First-principles data

rhombohedral graphite (C) (space group R-3m), at 4 GPa by rev-vdW-DF2 -> lowest optical phonon at the zone centre (negative if imaginary) 846.0 cm⁻¹